BiAc2O2 (#64); r²SCAN; average volume per atom 26.3 Å³/atom
ZnPt3O7 (R-3); HSE; calculated smallest direct gap 3.20 eV
TaTi2Zr3O (#227); r²SCAN; ΔH_f -0.81 eV atom⁻¹
In3Th5B (#193); GGA-PBEsol; average volume per atom 27.0 Å³/atom
Cd2RaSb2 (#62); HSE06+D3; calculated energy band gap 0.66 eV
InY2NaS4 (#166); r²SCAN; bulk modulus B 48 GPa
ReV (#221); r²SCAN; ΔH_f -0.44 eV atom⁻¹
NbTi3N4 (#194); r²SCAN; magnetization M 0.00 μB per atom